Crystal & Symmetry & Case & Functional & Remark & Result \\
\hline
V_Ga near the Al₂SiO₅/GaN(0001) interface & - & 6.1 Å into the GaN from interface 1, the Ga face, (0001), of GaN against Al2SiO5, at a site bonded to 4 N, Fermi level at the VBM of GaN, against α-Ga & r²SCAN & one site in one model; the defect moves or rebonds away from this site; not converged with the cell's size; not checked against measurements & formation energy (q = +4) 7.35 eV; formation energy (q = +3) 6.95 eV \\
surface step H₂* + I* → HI* + H* on Si-terminated HfSi(210) (axes b < c < a) & - & - & harmonic transition-state theory on r2SCAN+rVV10//rev-vdW-DF2 & the same calculation in rev-vdW-DF2 missed its lab check on barriers & log10 k_fwd (s⁻¹ per site, unit coverages) at 200 °C -2.9; log10 k_fwd (s⁻¹ per site, unit coverages) at 300 °C -0.3; log10 k_fwd (s⁻¹ per site, unit coverages) at 400 °C 1.5; lg(k_rev/s⁻¹) at 300 °C, site-normalised, unit coverages 10.7 \\
wurtzite AlN & P63mc & Mo on Al's site, charge +1, spin 1, about C3v symmetry, nucleus: Al with 4 N at 1.86 to 1.92 Å, 3.0 Å from the atom with the most spin, mean of 3 alike & r2SCAN on HSE06 geometries & the isotropic part lacks core polarization & isotropic hyperfine parameter a for ²⁷Al 16.4 MHz; b(²⁷Al) = (A_∥ − A_iso)/2 1.02 MHz \\
2H-WSe₂ & - & P_{Se}-Mo_{W} associate, 2H polytype, at the measured lattice, charge -1, Cs symmetry, atom: the defect's P, with 2 W and 1 Mo as neighbours & r²SCAN & - & largest eigenvalue of the on-site force-constant matrix (all other atoms held fixed) 15.0 eV/Å²; on-site force constant along the intermediate principal axis (all other atoms fixed) 12.2 eV/Å²; self-force constant along the softest principal axis with the rest of the lattice frozen 11.2 eV/Å² \\
bare (111)-oriented rhodium surface & - & ordered monolayer of the phosphonic acid C11H25O3P (R-PO(OH)2 → RPO3H* + ½ H2, R = undecyl) & r2SCAN+rVV10 on rev-vdW-DF2 geometries & not checked against measurements; a small difference, which magnifies errors & differential reaction energy per molecule from 3.22 to 4.02 molecules/nm² (negative = favorable) -2.8 eV; differential reaction energy per molecule from 4.02 to 4.60 molecules/nm² (negative = favorable) -2.6 eV \\
clean strained-Si (001) surface (2×1, +3.0% in-plane strain) & - & neutral In atom on Si's site, 2.51 nm² cell & rev-vdW-DF2//r2SCAN+rVV10 & r2SCAN+rVV10 missed its lab check; a bare dimer is flat rather than buckled in some state; a structure isn't fully relaxed; includes a rearrangement of the surface; its electronic state is in doubt; on this stretched face a flat dimer may be lower; the reference has a trapped carrier, so it depends on that one's depth & segregation energy from the ninth to the second atomic layer, negative if favourable -0.82 eV; segregation energy to the 3rd atomic layer from the 9th, under a dimer row (negative = energetically favored) -0.92 eV \\
a-InZnO (In:Zn = 5:1) & - & O atom (bonded to 3 In; 2.88 Å from the defect) at an O vacancy holding two H (charge 0; as two H on metals; the missing O was bonded to 3 In; nearest metals In at 1.8 Å, In at 2.3 Å, In at 2.4 Å, In at 3.1 Å and In at 3.3 Å) & LAK on r2SCAN geometries & such values missed their lab check; a learned potential made the glass & ¹⁷O NMR quadrupolar coupling parameter C_Q 5.15 MHz \\
α-cristobalite SiO2(101) with 4.9 single silanols per nm² & - & band of the Si-O stretch of OH bonded to Si (mixed with the bend of OH bonded to Si; motion of the slab's own bonds; the higher in wavenumber of 2 such; 4 modes per cell) at the reacting site after the step O-H* + Si(nPr)(OMe)3 → O-Si(nPr)(OMe)2* + MeOH, 1.6 nm² cell & r2SCAN+rVV10 & not checked against measurements; the product may have lower forms & infrared band strength per cell for out-of-plane polarisation 190 km/mol \\
Ni impurity at the Σ5 (310)[001] symmetric tilt grain boundary in face-centered cubic Al & - & one solute atom per 1.01 nm² & r²SCAN & not checked against measurements; may depend on the cell's size & surface segregation energy from a substitutional site in bulk Al, solute left at its as-cleaved site (negative if bound) -0.12 eV \\
Au & Fm3̄m & K diffusing by the vacancy mechanism, on Au's site, paired with a vacancy of Au & optB86b-vdW on r2SCAN geometries & not checked against measurements & E_m (3D) 0.49 eV; energy of the highest solute–vacancy exchange transition state above the lowest-energy solute–vacancy pair 0.49 eV; solute–vacancy binding energy (positive = attractive) 0.34 eV \\
Si-C scission of SiF₃-CH₂F by undissociated HF in water, modelling a low-k film before or after plasma exposure & - & 3 further explicit waters, etchant at 1 mol/L, associative path & PBE0-D3(BJ)/SMD//B3LYP-D4 & this method missed its lab check & ΔG‡(25 °C, largest rise from reactants or any earlier minimum, incl. off-path) 131.8 kJ mol⁻¹; decadic logarithm of the Eyring–Polanyi rate per bond in s⁻¹ at 25 °C with etchant at 1 mol dm⁻³ -10.3 \\
parallel bilayer of WGe₂N₄ sliding from AbBcBbA BcCaCcB to AbBcBbA CaAbAaC stacking & - & sites lettered from the bottom, anions in capitals & HSE06-D3(BJ) on r2SCAN+rVV10 geometries & not checked against measurements & change in the electrostatic potential discontinuity, top-side minus bottom-side vacuum -242.2 mV; magnitude of ΔP_2D/2 on switching (out-of-plane dipole per unit area) 1.072 pC/m \\
clean anatase-TiO₂(101) & - & reaction SiH(NMe2)3 → SiH(NMe2)2* + NMe2* (dissociative adsorption), 1.16 nm² cell & HSE06-D3(BJ)//r2SCAN+rVV10 & r2SCAN+rVV10 missed its lab check on barriers & activation energy E_a measured from the adsorbed state 0.76 eV; ΔE_TS (vs. separated reactants) -0.88 eV; reverse activation barrier E_a,r 0.78 eV; overall kinetic barrier (largest E_later − E_earlier over all pairs of states) 0.76 eV \\
bare W(110) & - & surface W atom (bonded to H and 10 W, and to C of the adsorbate; level with the adsorbate-free surface's top heavy atom) beside intact adsorbed Hf(NEtMe)4, coverage 0.67 per nm² & RPBE ΔSCF on r2SCAN+rVV10 geometries & its lab check passed, but had no case like this & W 4f7/2 binding energy (referenced to the Fermi level, calibrated to one measured line) 31.17 eV; W 4f7/2 relative binding energy (substrate line set to zero) -0.22 eV \\
single Pt adatom on Pt(111) under 1.5% biaxial tensile strain & - & - & GGA-PBEsol & - & nearest-neighbor Pt distance at the saddle point of the minimum-barrier hop 2.48 angstrom; adatom height at the transition state of the easiest hop, relative to the clean surface's outermost atom 1.82 angstrom; Bader charge at the saddle point of the lowest-barrier hop -0.04 e; magnitude of the Hirshfeld atomic spin population N↑ − N↓ of the adatom at the easiest hop's saddle point 0.00 Bohr magnetons \\
the aqueous cleavage of the B-O bond of BF2-OSi(OH)3 (a cluster model of borosilicate glass) by HO2⁻ (keeping its O-O bond) & - & 3 further explicit waters, etchant at 1 mol/L, associative path & r2SCAN-D4/SMD//B3LYP-D4 & this method missed its lab check & Gibbs free energy of the reactant complex relative to the separated reactants at 25 °C -31.1 kJ mol⁻¹; free energy of intermediate 1 (adduct) at 25 °C with respect to the separated reactants -114.8 kJ mol⁻¹; Gibbs free energy of the second intermediate (adduct) relative to the separated reactants at 25 °C -52.6 kJ mol⁻¹; ΔG_PC relative to isolated reactants (T = 25 °C) -103.6 kJ mol⁻¹ \\